First-principles data

| Compound | Symmetry | Case | Theory | Remark | Result | observed |
|---|---|---|---|---|---|---|
| ordered Sn0.25Si0.75(11-20) | P3m1 | 6.0 Å slab, dangling bonds saturated with H | LAK | - | electron affinity 2.75 eV | - |
| Sn2S3Se | Cm | sheet, 2 layers | LDA | doubtful | ionization energy 6.28 eV | - |
| hexagonal Sc3In | P6_3/mmc | neutral hydrogen interstitial defect, 24 atoms per supercell | LDA | doubtful | density of states within about 0.4 eV of the Fermi level 1.392 states/eV per atom | - |
| PbHgTe2 | R3m | ultrathin sheet, 3-layer-thick film | optB86b-vdW | doubtful | electron affinity 4.92 eV | - |
| α-tin(111) | Fd-3m | 7.5 Å slab, dangling bonds saturated with H | GGA-PBEsol | - | surface energy relative to the bulk and H2 molecules 0.380 J/m² | - |
| MoS2 | - | sheet | GGA-PBE | - | ionization energy 5.91 eV | - |
| ordered Mg0.75Cd0.25H2 | Cmmm | - | PBE+D3(BJ) | - | mean electron effective mass 0.37 m_e | - |
| RuIr(11-20) | P-6m2 | t_film = 8.1 Å | GGA-PBE | doubtful: it includes the strain energy of another functional's geometry | surface energy 3.39 J/m2 | - |
| Nb2CO | R-3m | neutral carbon monovacancy, vs. pure elements, 28 atoms/cell | GGA-PBE | doubtful: it includes the strain energy of another functional's geometry | formation energy 0.39 eV | - |
| zinc-blende gallium antimonide(110) | F-43m | t_film = 11.0 Å | GGA-PBE | - | calculated smallest direct gap 0.628 eV | bulk GaSb (sphalerite, F-43m): band gap = 0.7 eV |
| Na2CdSi | F-43m | - | LDA | doubtful: it includes the strain energy of another functional's geometry | formation energy 0.01 eV/atom | - |
| Mg4Zn2O5Cl | Cm | two solute atoms near each other | GGA-PBE | doubtful: the cells may differ in a second way, such as a distortion that only some of them made, so their differences needn't come from the stated change | interaction energy of the pair (negative for attraction) -4.734 eV | - |
| TiPdSi2(010) | P2_1/m | t_film = 7.1 Å | GGA-PBE | - | work function 4.49 eV | - |
| KCoO2 | I-4 | neutral cobalt monovacancy, 32 atoms per supercell | GGA-PBE | - | mean outward shift of the defect site's first shell of neighbours 0.330 Å; largest shift of a host atom 0.426 Å | - |
| ordered Zn0.25Cd0.75Te | Pm-3m | - | GGA-PBE | - | calculated band gap 0.00 eV | - |
| WMoGe2Si2 | C2/m | (100) surface, 8.0 Å film | WC | - | density of states within about 0.2 eV of the Fermi level 0.642 states/eV per atom | - |
| YSc3O6 | R3 | - | LDA | - | highest zone-centre vibration of the computed cell 655.0 cm⁻¹ | - |
| P-gold(I) bromide | - | substitutional platinum on the gold site, 6.25% Pt-doped | rev-vdW-DF2 | - | lattice constant a 4.119 Å; lattice constant c 12.80 Å; mean distance from the doped site to its 2 nearest neighbours 2.447 Å; change in volume per atom -1.470 % | - |
| CoWP | Pnma | (010) surface, 3.8 Å film | LDA | - | work function 4.69 eV | - |
| La5YO9 | R3 | P substituting for O (site 2 of 5), 1 in 18 | GGA-PBE | - | lattice constant a 6.885 Å; lattice constant c 18.50 Å; mean distance from the doped site to its 4 nearest neighbours 2.742 Å; change in volume per atom 4.587 % | - |
| PdNi4 | R-3m | (10-11) surface, 4.5 Å film | r²SCAN | doubtful: it includes the strain energy of another functional's geometry | surface energy 2.12 J/m2 | - |
| SbFeO3 | R3c | neutral oxygen monovacancy, 30 atoms per supercell | GGA-PBEsol | - | largest spin moment on one atom 3.644 μB | - |
| TaWS2Se2 | P3m1 | neutral tantalum monovacancy, vs. pure elements, 24 atoms/cell | r2SCAN+rVV10 | - | formation energy 4.57 eV | - |
| CuPt-ordered In0.5Ga0.5Sb(11-20) | - | t_film = 11.4 Å | LDA | - | electron affinity 4.20 eV | - |